DFT results

Within HSE, Sc6Bi3Te2S (space group C2/m) is found to have a theoretical band gap of 0.00 eV.
Within r²SCAN, ordered Mg<sub>0.5</sub>Zn<sub>2.5</sub>Au (space group C2/m) is found to have a theoretical band gap of 0.00 eV.